Simulation summary

| compound | space group | case | functional | result | measured |
|---|---|---|---|---|---|
| CaAuGe | #194 | on the lattice of CaPtGe | rev-vdW-DF2 | electronic density of states near the Fermi level (within about 0.2 eV) 0.709 states/eV per atom | - |
| SrGa2Ge2 | P-3m1 | - | HSE06 | electronic density of states near the Fermi level (within about 0.2 eV) 0.104 states/eV per atom | - |
| In2SnGeTe4 | #10 | - | HSE06 | electronic density of states near the Fermi level (within about 0.2 eV) 0.374 states/eV per atom; arithmetic mean of the Voigt and Reuss shear moduli 18.66 GPa; Young's modulus (Voigt–Reuss–Hill average) 49.43 GPa; VRH Poisson's ratio 0.324; v_L (polycrystal) 3.316 km/s; transverse wave speed c_T in a polycrystalline solid 1.691 km/s | - |
| Ag (silver) | #225 | +1.6% uniaxial strain along [111] | v2-sregTM | electronic density of states near the Fermi level (within about 0.2 eV) 0.270 states/eV per atom; ⟨v_F⟩ 13.98 10⁵ m/s; direction-averaged Drude plasma frequency 9.027 eV; intraband plasma frequency ω_p (E ∥ ab) 9.049 eV; Drude ħω_p (c-axis component) 8.983 eV; mean ρ_0 × λ over crystal directions 8.610 10⁻¹⁶ Ω m² | unstrained Ag (Fm-3m): plasma energy = 9.2 eV (optical constants), plasma energy = 9.02 eV (Drude fit to optical data), plasma energy = 9.2 eV (Drude fit with constant interband permittivity) |